Calculated properties

Task: estimate the ωB97M-V/SMD//B3LYP-D4 result for the hydrolysis of the Si–O bond of Si(OH)3-OH in aqueous solution (associative path, 1 extra explicit water, pure water) (remark: this method missed its lab check).
Answer: activation free energy at 25 °C (largest rise from the reactants or any earlier minimum) 106.5 kJ mol⁻¹ and log10 of the Eyring rate constant per bond (s⁻¹) in pure water at 25 °C -5.9

Q: What does ωB97M-V/C-PCM//B3LYP-D4 give for the aqueous cleavage of the Zn-O bond of Zn(OH)(H2O)2-OIn(OH)2(H2O) (a cluster model of an oxide of In, Ga, Zn or Sn, such as IGZO or ITO) by acid hydrolysis with H3O⁺ (hydrolytic pathway, 1 M etchant, 3 added explicit waters) (remark: this method missed its lab check; the metal has fewer neighbors than in many solids, so may react far more easily than its film; the metal may hold too few waters; ωB97M-V's barriers on metals are below measured ones; forms with a further bridge, which can be much lower, were left out)?
A: The activation free energy at 25 °C (largest rise from the reactants or any earlier minimum) is 23.9 kJ mol⁻¹ and the log10 of the pseudo-first-order Eyring rate constant per bond in s⁻¹ at 25 °C and 1 mol/L etchant is 8.6.

Task: estimate the ωB97M-V/C-PCM//B3LYP-D4 result for the cleavage by OH⁻ of the Si–N bond of Si(SiH3)3–NHSiH3, a silicon-rich silicon nitride cluster, in aqueous medium (1 M etchant, 3 more waters treated explicitly, associative channel) (remark: this method missed its lab check; ωB97M-V's Si-N barriers are far below those from measured etch rates).
Answer: activation free energy at 25 °C (largest rise from the reactants or any earlier minimum) 60.7 kJ mol⁻¹ and log10 of the pseudo-first-order Eyring rate constant per bond in s⁻¹ at 25 °C and 1 mol/L etchant 2.2

Q: What does PBE0-D3(BJ)/SMD//B3LYP-D4 give for aqueous-phase scission of the germanium–oxygen bond in Ge(OH)3-OGe(OH)3 (a molecular model for GeO2) by the HF2⁻ ion (1 M etchant, 2 more waters treated explicitly, associative channel) (remark: this method missed its lab check)?
A: The activation free energy at 25 °C (largest rise from the reactants or any earlier minimum) is 22.5 kJ mol⁻¹ and the log10 of the pseudo-first-order Eyring rate constant per bond in s⁻¹ at 25 °C and 1 mol/L etchant is 8.9.